formula  space group  system  theory  remark  result
the reaction Ru(chd)(CO)2* → Ru(CO)2* + chd* on Ru(0001)  -  chd: 1,3-cyclohexadiene  harmonic transition-state theory on rev-vdW-DF2  this method missed its lab check on barriers; a ligand is bound by another atom than usual; DFT didn't follow the whole path; the saddle is mainly another motion than the bond's breaking  log10 of the backward rate constant in s⁻¹ (300 °C, per site at unit coverages) 0.7
the reaction Al(CH3)2Cl* → Al(CH3)2* + Cl* on Al-terminated Al3Ta(110) precovered with 15.1 F per nm²  -  1.4 nm² cell  r²SCAN+rVV10//rev-vdW-DF2  the same calculation in rev-vdW-DF2 missed its lab check on clean surfaces' barriers; the surface itself rearranges; the layer rearranges into a lower form than its reference; the layer has a lower arrangement that the search missed; counts from the reactant's rearranged layer; the search may have missed a lower arrangement of the layer; may include a further rebuilding of the surface  activation barrier from the adsorbed reactant 0.06 eV
the gas-phase dissociation LaCl2(NiPr2) → LaCl2 + NiPr2  -  -  PBE0-D3(BJ)//ωB97X-D3(BJ)  not checked against measurements  bond dissociation energy at 0 K 3.66 eV
interstitial H near the a-ZrO₂/a-Al₂O₃ interface  -  host a-ZrO₂, depth from interface 2: 1.6 Å, bonded neighbors: 1 O at q = +1, 2 Zr at q = -1  TASK  one site in one model; shallow levels aren't counted; its depth differs with its charge  stable charge with the Fermi level at the VBM of amorphous ZrO2 1 e; stable charge with the Fermi level at the CBM of amorphous ZrO2 -1 e
anatase TiO₂ (I41/amd) with F/(F+O) = 3.12% (1.8×10²¹ cm⁻³)  -  neutral dopants on a regular lattice, r2SCAN cell of the dopant-free crystal, SOC off  LAK on r²SCAN geometries  not checked against measurements  shift of the valence band edge on doping (aligned at the host's cores) -0.095 eV; spectral weight kept by the valence band edge 95 %; share of the valence band edge on F 0.1 %; shift of the conduction band edge on doping (aligned at the host's cores) 0.039 eV; spectral weight kept by the conduction band edge 98 %; share of the conduction band edge on F 0.0 %
three-coordinated Ge defect (2 × Ge, 1 × O neighbors) near the interface of Ge(001) with GeO₂  -  0.9 Å into the Ge from interface 1, total charge 0, reaction: Ge-H + NH3 → Ge-NH2 + H2  HSE06  one path at one site in one model; the bonds that change differ from those named; an end point may not be fully relaxed; may include a change elsewhere in the stack; the path dips below its start; not checked against measurements  reaction energy (final less initial state) -0.44 eV
ferroelectric LiNbO3  R3c  Co on Nb's site  r2SCAN  this charge state isn't settled  distance from the Co atom to its nearest neighbour, O (charge -3) 2.00 Å; displacement of the Co atom from the lattice site (charge -3) 0.05 Å
amorphous In-Ga-O with In:Ga = 2:1  -  O atom (bonded to 3 In and 1 Ga; 2.97 Å from the defect) at interstitial H (charge +1; as a hydroxyl; nearest metals In at 2.5 Å, In at 2.7 Å, Ga at 2.7 Å, In at 2.7 Å and In at 2.9 Å)  LAK on r²SCAN geometries  such values missed their lab check; a learned potential made the glass  quadrupole coupling C_Q of ¹⁷O -1.91 MHz
clean (1̄11)-oriented slab of monoclinic ZrO₂  -  etch step *Zr + *OH + HBr(g) → *Zr-Br + H2O(g) (HBr turning OH into H2O; once the site has reacted with 1 HBr), in-plane supercell area: 1.33 nm2  ωB97M-V//r²SCAN+rVV10  not checked against measurements; a higher saddle may lie on the way  overall barrier (largest rise from any state to a later one, desorption included) 0.47 eV
magnesium monoxide  -  Hf dopant on a Mg site (Hf_Mg), charge +1, spin 1/2, about D4h symmetry, nucleus: Hf with 6 O at 2.08 to 2.17 Å, part of the defect and with the most spin  DD-PBE0 on HSE06 geometries  -  net spin on the atom (in its Voronoi cell) 0.651 electrons
Pd_5/GaAs(110) (clean surface)  -  energetically preferred flat adsorption geometry  r²SCAN+rVV10  an atom lies within the surface; the flat form isn't level  shortest Pd-Pd distance within the cluster 2.65 Å; shortest distance to a surface As atom 2.36 Å; net Bader charge on the cluster -1.11 e; net Hirshfeld spin moment on the cluster 0.0 μB; adhesion energy against the free cluster frozen in this shape (positive if bound) 12.61 eV
interstitial O near the interface of amorphous HfO2 on amorphous InGaZnO4  -  5.5 Å into the amorphous HfO2 from interface 2, bonded to 2 Hf + 1 O at charge +2, bonded to 3 Hf at charge -2  HSE06  one site in one model; a metastable level; not converged with the cell's size; its depth differs with its charge; this method missed its lab check; includes rebonding  vertical level above valence band of amorphous InGaZnO4 (charge -1 to -2) 3.52 eV; relaxation energy after the vertical transition (charge -1 to -2) 1.64 eV; vertical level above valence band of amorphous InGaZnO4 (charge -2 to -1) 0.49 eV; relaxation energy after the vertical transition (charge -2 to -1) 1.39 eV; mass-weighted displacement ΔQ between the charge states (-1/-2) 19.8 amu^½ Å